Q: What does PET-OMAD-S (machine-learned potential) give for Cs2AgSnBr5Cl (space group I4mm)?
A: The formation energy is -1.26 eV/atom.

Task: estimate the PBEsol result for Ti2Ni3Cu3 (space group R32).
Answer: formation energy -0.28 eV/atom

Q: What does PBEsol give for Pt5Rh2Al7 (space group Cmmm)?
A: The formation energy is -0.96 eV/atom.

Task: estimate the r2SCAN result for BaSrLa2N2O2 (space group R3m) (R3m order with 30% unlike pairs).
Answer: formation energy -2.17 eV/atom

Q: What does r2SCAN give for Sc2AuTl (space group P4/mmm)?
A: The formation energy is -0.62 eV/atom.

Q: What does PET-OMAD-S (machine-learned potential) give for Au3InSnBi (space group R3)?
A: The formation energy is -0.07 eV/atom.

Task: estimate the SevenNet-0 (machine-learned potential) result for Sr2ZrNbO6 (space group C2/m).
Answer: formation energy -3.00 eV/atom

Task: estimate the MACE-MPA-0 (machine-learned potential) result for NbRh (space group P2/m).
Answer: formation energy -0.40 eV/atom

Task: estimate the r2SCAN result for Ag2CdSiSe2Te2 (space group Fmm2).
Answer: formation energy -0.31 eV/atom

Task: estimate the r2SCAN result for Rb2LiRhF6 (space group Fm-3m).
Answer: formation energy -2.68 eV/atom

Task: estimate the TM result for VPtSe2Te2 (space group P3m1) (remark: doubtful: it includes the strain energy of another functional's geometry).
Answer: formation energy -0.41 eV/atom

Q: What does LDA give for Zr4O4TeS3 (space group I4mm) (remark: doubtful: it includes the strain energy of another functional's geometry)?
A: The formation energy is -2.65 eV/atom.

Q: What does MS2 give for HfVO4 (space group C2/m) (remark: doubtful: it includes the strain energy of another functional's geometry)?
A: The formation energy is -3.10 eV/atom.

Task: estimate the LAK result for FrRb2SbTe4 (space group I-42m) (remark: doubtful: it includes the strain energy of another functional's geometry).
Answer: formation energy -0.79 eV/atom

Q: What does PET-MAD-S 1.6 (machine-learned potential) give for PbHg4S2Se3 (space group Imm2)?
A: The formation energy is -0.26 eV/atom.

Q: What does LDA give for Mn2Co3GaS8 (space group R-3m) (remark: not the ground state; doubtful: it includes the strain energy of another functional's geometry)?
A: The formation energy is -0.66 eV/atom.